DFT results

crystal  symmetry  method  result
Hg₂Se₂Br  P1̄  r2SCAN+rVV10  Hg 5d PDOS per atom integrated over occupied states 9.9; mercury 5d band centre (filled states only, valence band top at zero) -6.53 eV; Se 4p PDOS per atom integrated over occupied states 4.5; selenium 4p band centre (filled states only, valence band top at zero) -2.77 eV; Br 4p PDOS per atom integrated over occupied states 5.7; bromine 4p band centre (filled states only, valence band top at zero) -1.98 eV
C₁₂H₁₂FeO₆  P2₁/c  r2SCAN+rVV10  Fe 3d PDOS per atom integrated over occupied states 6.1; iron 3d band centre (filled states only, valence band top at zero) -3.65 eV; H 1s PDOS per atom integrated over occupied states 0.5; hydrogen 1s band centre (filled states only, valence band top at zero) -7.89 eV; C 2p PDOS per atom integrated over occupied states 2.5; carbon 2p band centre (filled states only, valence band top at zero) -6.46 eV
Ca₂Pd₄Sn₃Ge  P4̄m2  DFT (r2SCAN)  Pd 4d PDOS per atom integrated over occupied states 9.4; occupied Pd 4d band center relative to the Fermi level -3.42 eV; Sn 5s PDOS per atom integrated over occupied states 1.5; occupied Sn 5s band center relative to the Fermi level -7.64 eV; Sn 5p PDOS per atom integrated over occupied states 3.0; occupied Sn 5p band center relative to the Fermi level -2.91 eV
HgCdTe2  R3m  r2SCAN+rVV10  Te 5p PDOS per atom integrated over occupied states 5.0; tellurium 5p band centre (filled states only, valence band top at zero) -2.24 eV
Ag2MnSnSe4  Pmn21  r2SCAN+rVV10  Ag 4d PDOS per atom integrated over occupied states 9.8; silver 4d band centre (filled states only, valence band top at zero) -3.36 eV; Mn 3d PDOS per atom integrated over occupied states 5.3; manganese 3d band centre (filled states only, valence band top at zero) -2.99 eV; Sn 5s PDOS per atom integrated over occupied states 1.3; tin 5s band centre (filled states only, valence band top at zero) -8.44 eV
Ba₂YInS₅  Cmc2₁  r2SCAN+rVV10  S 3p PDOS per atom integrated over occupied states 5.0; sulfur 3p band centre (filled states only, valence band top at zero) -1.48 eV
Tl₄WF₇  C2/m  r2SCAN+U  F 2p PDOS per atom integrated over occupied states 5.6; fluorine 2p band centre (filled states only, valence band top at zero) -4.83 eV
Na4P3  Cmcm  DFT (r2SCAN)  P 3p PDOS per atom integrated over occupied states 4.1; occupied P 3p band center relative to the Fermi level -2.71 eV
Hf₂Rh₃Ga  P3̄m1  DFT (r2SCAN)  Hf 5d PDOS per atom integrated over occupied states 2.8; occupied Hf 5d band center relative to the Fermi level -3.61 eV; Rh 4d PDOS per atom integrated over occupied states 8.3; occupied Rh 4d band center relative to the Fermi level -3.38 eV; Ga 4s PDOS per atom integrated over occupied states 1.1; occupied Ga 4s band center relative to the Fermi level -7.66 eV
Ni₂GeS₃  Cc  DFT (r2SCAN)  Ni 3d PDOS per atom integrated over occupied states 8.8; occupied Ni 3d band center relative to the Fermi level -1.83 eV; Ge 4s PDOS per atom integrated over occupied states 1.4; occupied Ge 4s band center relative to the Fermi level -9.79 eV; Ge 4p PDOS per atom integrated over occupied states 2.2; S 3p PDOS per atom integrated over occupied states 4.6
MnZrTe₄  P2/m  r2SCAN+rVV10  Mn 3d PDOS per atom integrated over occupied states 5.5; occupied Mn 3d band center relative to the Fermi level -3.41 eV; Zr 4d PDOS per atom integrated over occupied states 2.9; Te 5s PDOS per atom integrated over occupied states 1.9; occupied Te 5s band center relative to the Fermi level -11.05 eV; Te 5p PDOS per atom integrated over occupied states 4.4
BaPo(BO₃)₂  R3̄  DFT (r2SCAN)  Ba 5p PDOS per atom integrated over occupied states 5.9; barium 5p band centre (filled states only, valence band top at zero) -10.80 eV; B 2p PDOS per atom integrated over occupied states 1.0; boron 2p band centre (filled states only, valence band top at zero) -4.57 eV; Po 6p PDOS per atom integrated over occupied states 1.6; polonium 6p band centre (filled states only, valence band top at zero) -5.47 eV
Au₈In₂Al  Immm  DFT (r2SCAN)  Al 3p PDOS per atom integrated over occupied states 2.6; occupied Al 3p band center relative to the Fermi level -4.41 eV
GaSbO₃  Pcca  DFT (r2SCAN)  Ga 4s PDOS per atom integrated over occupied states 0.5; gallium 4s band centre (filled states only, valence band top at zero) -6.81 eV; Ga 4p PDOS per atom integrated over occupied states 0.8; gallium 4p band centre (filled states only, valence band top at zero) -4.63 eV; Sb 5s PDOS per atom integrated over occupied states 1.6; antimony 5s band centre (filled states only, valence band top at zero) -6.56 eV
C₉H₄Ag₂N₂O₃  C2/c  r2SCAN+rVV10  Ag 4d PDOS per atom integrated over occupied states 9.8; silver 4d band centre (filled states only, valence band top at zero) -2.73 eV; C 2p PDOS per atom integrated over occupied states 2.7; carbon 2p band centre (filled states only, valence band top at zero) -5.09 eV; O 2p PDOS per atom integrated over occupied states 4.5; oxygen 2p band centre (filled states only, valence band top at zero) -3.74 eV
C₆H₅CuOS  P2₁2₁2₁  r2SCAN+rVV10  O 2p PDOS per atom integrated over occupied states 4.6; oxygen 2p band centre (filled states only, valence band top at zero) -6.61 eV; S 3p PDOS per atom integrated over occupied states 4.5; sulfur 3p band centre (filled states only, valence band top at zero) -4.80 eV